amorphous phase of In-Ga-Zn-O with 2:1:2 cation stoichiometry, metal with a share of the trapped electrons at an O vacancy holding one H (charge -1; with two electrons trapped on metals)
functional: HSE06 ΔSCF on r2SCAN geometries
remark: not checked against measurements; a learned potential made the glass; most sites may ionize in a larger cell; some sites include a lasting rearrangement of the glass; most sites are probably less stable than at charge +1
Zn 2p binding energy shift scatter (1σ, 5 sites where the selected atom is Zn): 0.41 eV

amorphous phase of In-Ga-Zn-O with 1:3:6 cation stoichiometry, metal atom (of those within 4 Å) whose 1s level changes most at an O vacancy (charge +2)
functional: HSE06 ΔSCF on r2SCAN geometries
remark: not checked against measurements; a learned potential made the glass; some sites aren't minima in HSE06; some sites include a lasting rearrangement of the glass
Zn 2p binding energy shift scatter (1σ, 24 sites where the selected atom is Zn): 0.43 eV

amorphous In-Ga-Zn oxide (In:Ga:Zn = 1:1:2), nearest metal to an H on metal at an O vacancy holding one H (charge -1; with two electrons trapped on metals)
functional: HSE06 ΔSCF on r2SCAN geometries
remark: not checked against measurements; a learned potential made the glass; some sites may ionize in a larger cell; some sites include a lasting rearrangement of the glass; most sites are probably less stable than at charge +1
Zn 2p binding energy shift scatter (1σ, 18 sites where the selected atom is Zn): 0.34 eV

amorphous phase of In-Ga-Zn-O with 3:1:2 cation stoichiometry, metal atom (of those within 4 Å) whose 1s level changes most at interstitial H (charge +1)
functional: LAK ΔSCF on r2SCAN geometries
remark: not checked against measurements; a learned potential made the glass; some sites include a lasting rearrangement of the glass
Zn 2p binding energy shift scatter (1σ, 11 sites where the selected atom is Zn): 0.36 eV